Calculated properties

At the B2GP-PLYP-D3(BJ)//ωB97X-D3(BJ) level, the gas-phase dissociative ionization e⁻ + NbCl4(OtBu) → NbCl4 + OtBu⁺ (rearranged) + 2 e⁻ (remark: not checked against measurements) shows a thermodynamic threshold energy at 0 K of 9.54 eV. According to HSE06-D3(BJ)//r2SCAN+rVV10, the etch step (*Si)2(*SiI)SiI + F2(g) → (*Si)2SiIF + *SiIF (F2 breaking the Si-Si dimer bond) on I-terminated Si(100)-(2×1) (one I per dimer atom) (1.18 nm² cell) (remark: not checked against measurements; a ligand bridges two atoms, which the equation doesn't show; includes the strain of a crowded layer) has an energy of the product state with respect to the non-interacting reactants of -5.85 eV.